DFT results

Q: What does HSE06 on r2SCAN geometries give for an O atom (bonded to 1 In, 2 Ga and 1 Zn; to 1 In and 2 Ga without the defect; 3.03 Å from the defect) at an O vacancy (charge 0; the missing O was bonded to 1 In and 2 Ga; nearest metals Ga at 1.4 Å, Ga at 1.5 Å, In at 2.3 Å, In at 3.3 Å and In at 3.7 Å) in non-crystalline InGaZnO$_4$ formed by cooling at 270 kelvin per picosecond (remark: such values missed their lab check; a learned potential made the glass; includes a lasting rearrangement of the glass)?
A: The ¹⁷O quadrupole coupling constant (C_Q) is 3.27 MHz.

Task: estimate the HSE06 on r2SCAN geometries result for an O atom (bonded to 2 In and 2 Ga; 2.77 Å from the defect) at an O vacancy holding one H (charge -1; as H on metal; the missing O was bonded to 3 In and 1 Zn; nearest metals Ga at 1.7 Å, In at 1.7 Å, In at 2.5 Å, In at 2.9 Å and Zn at 3.2 Å) in amorphous multicomponent oxide with In, Ga and Zn cations in a mole ratio of 4:1:1 (remark: such values missed their lab check; a learned potential made the glass; metals trap two of the electrons, and in HSE06 such forms are almost never as stable as charge +1).
Answer: ¹⁷O quadrupole coupling constant (C_Q) 2.95 MHz

Task: estimate the r2SCAN meta-GGA result for an O atom (bonded to 2 In and 1 Ga; 2.35 Å from the defect) at an O vacancy (charge +2; the missing O was bonded to 2 In and 1 Ga; nearest metals In at 2.1 Å, Ga at 2.5 Å, In at 2.6 Å, In at 3.2 Å and In at 3.3 Å) in amorphous indium gallium oxide with an atomic In:Ga ratio of 1:1 (remark: such values missed their lab check; a learned potential made the glass; includes a lasting rearrangement of the glass).
Answer: ¹⁷O quadrupole coupling constant (C_Q) 5.12 MHz and η (EFG) 0.45

Task: estimate the HSE06 on r2SCAN geometries result for an O atom (neighbours Zn at 1.99 Å (which has 4 O), In at 2.06 Å (5 O), In at 2.18 Å (6 O); 2.84 Å from the defect) at an O vacancy holding one H (charge -1; as H on metal; the missing O was bonded to 2 In and 2 Zn; nearest metals Zn at 1.5 Å, In at 2.1 Å, In at 2.2 Å, Zn at 2.4 Å and In at 3.4 Å) in amorphous multicomponent oxide with In, Ga and Zn cations in a mole ratio of 2:1:1 (remark: such values missed their lab check; a learned potential made the glass; it may ionize in a larger cell; metals trap two of the electrons, and in HSE06 such forms are almost never as stable as charge +1; the sign means little, as η is near 1).
Answer: ¹⁷O quadrupole coupling constant (C_Q) -5.63 MHz and η (EFG) 0.98

Q: What does LAK on r2SCAN geometries give for an O atom (bonded to 3 Ga; 3.80 Å from the defect) at an O vacancy holding one H (charge -1; as H on metal; the missing O was bonded to 3 Ga; nearest metals Ga at 2.1 Å, Ga at 2.2 Å, Ga at 2.3 Å, Ga at 3.1 Å and Ga at 3.7 Å) in amorphous indium gallium oxide with an atomic In:Ga ratio of 1:5 (remark: such values missed their lab check; a learned potential made the glass; metals trap two of the electrons, and in HSE06 such forms are almost never as stable as charge +1; includes a lasting rearrangement of the glass)?
A: The ¹⁷O quadrupole coupling constant (C_Q) is 5.09 MHz.

Q: What does r2SCAN with semicore states give for an O atom (bonded to 3 In and 1 Ga at 1.87 to 2.61 Å) in amorphous In-Ga-Zn oxide (In:Ga:Zn = 5:1:6) (defect-free, quenched sample 1) (remark: such values missed their lab check; a learned potential made the glass)?
A: The ¹⁷O quadrupole coupling constant (C_Q) is 3.40 MHz.

Task: estimate the r2SCAN meta-GGA result for an O atom (bonded to 1 Ga and 2 Zn; 2.60 Å from the defect) at an O vacancy holding two H (charge 0; as two H on metals; the missing O was bonded to 2 In and 2 Zn; nearest metals Zn at 1.8 Å, In at 2.2 Å, In at 2.4 Å, Zn at 3.0 Å and Ga at 3.4 Å) in amorphous multicomponent oxide with In, Ga and Zn cations in a mole ratio of 1:1:2 (remark: such values missed their lab check; a learned potential made the glass; the sign means little, as η is near 1).
Answer: ¹⁷O quadrupole coupling constant (C_Q) 3.51 MHz and η (EFG) 0.93

Task: estimate the r2SCAN with semicore states result for an O atom (bonded to 4 In at 2.18 to 2.30 Å) in amorphous indium zinc oxide with an atomic In:Zn ratio of 2:1 (undefected host, quenched structure no. 1) (remark: such values missed their lab check; a learned potential made the glass).
Answer: ¹⁷O quadrupole coupling constant (C_Q) -1.81 MHz